We ran RPBE ΔSCF on r2SCAN+rVV10 geometries on a surface Si atom (bonded to 3 Co and 2 Si, and to Cl of the adsorbate; level with the adsorbate-free surface's top heavy atom; one of 2 alike) beside intact adsorbed MoCl5 on clean CoSi2(111) surface with Si–Co–Si trilayer termination (0.91 nm⁻² coverage) (remark: its lab check passed, but had no case like this; at best metastable, as a reacted form is lower) and found that its Si 2p3/2 binding energy (referenced to the Fermi level, calibrated to one measured line) is 99.24 eV and its ΔE_B(Si 2p3/2) relative to the substrate line is -0.25 eV.
We ran RPBE ΔSCF on r2SCAN+rVV10 geometries on an O atom (in C5H7O2; bonded to C, and to Ir of the surface; O-C 1.26 Å, O-surface Ir 2.16 Å) of the adsorbed product of the step Cu(acac)2 → Cu(acac)* + acac* on clean Ir(111) surface (0.98 nm⁻² coverage) (remark: not checked against measurements; the product may have lower forms) and found that its O 1s BE shift from O with 2 bonded H neighbors in H2O vapor (WF of the adsorbate-free surface added) is -3.57 eV.
When an O_{C} center in carbon (C) (Fd-3m, No. 227) (net magnetization 1 μB (q = +1), 0 μB (q = 0)) is calculated with HISS (remark: the spin is unsure; may be a broken-symmetry spin state; the carrier changes its orbital on the way; such barriers missed their lab check, and real ones can be far lower), the non-radiative electron-capture barrier by Marcus theory, starting from charge state +1 is 1.38 eV.
We ran r2SCAN with HSE06 band edges on a Pt_{i} center in tetragonal PTO (P4mm, No. 99) (remark: a lower state may be missing; a further charge may be stable) and found that its only stable charge state q is 2 e.
We ran rev-vdW-DF2 on an ordered monolayer of the thiol C8H18S (R-SH → RS* + H*, R = octyl, H* on a surface anion) on bare monoclinic ZrO2(001) (3.73 molecules per nm², 1 per cell) (remark: this kind of calculation missed its lab check; such tilts were far too large) and found that its tail tilt angle θ from the surface normal is 49 deg.
We ran r2SCAN+rVV10 on calcium and hafnium co-doped AlN, hexagonal BN-like polymorph with planarity enforced, 8.33% and 8.33% of cation sites respectively (+3% biaxial strain relative to the wurtzite phase's (0001) plane, one Al40Ca4Hf4N48 SQS cell) and found that its average Bader charge of Al is 2.51 e, its average Bader charge of Ca is 1.37 e, its average Bader charge of Hf is 2.35 e and its average Bader charge of N is -2.41 e.
When Hf on In's site next to Mg on In's site in bixbyite In2O3 (Ia-3) (in its lowest form at each charge) is calculated with HSEsol (remark: not checked against measurements), the P_min (q = 0), lowest principal value of the elastic dipole tensor P_ij (P > 0 for expansion) is -6.8 eV, the second-largest principal component of the elastic dipole tensor for charge state 0 (positive if the defect expands the lattice) is -6.2 eV and the largest principal value of the elastic dipole tensor in charge state 0 (positive for lattice expansion) is -5.8 eV.
When gaseous CoH(iPr-amd) (name: (N,N'-diisopropylacetamidinato)hydridocobalt) is calculated with ωB97M-V without VV10//ωB97X-D3(BJ) (remark: not checked against measurements), the electronic contribution to the mean static polarizability is 21.9 Å³.